formula; symmetry; case; method; formation energy [eV]
orthorhombic Sc2HfPd3Ge3; Amm2, orthorhombic; Sc_Pd⁰ (4-fold site), 36 atoms per supercell, pure elements as reference; DFT-PBEsol; 0.83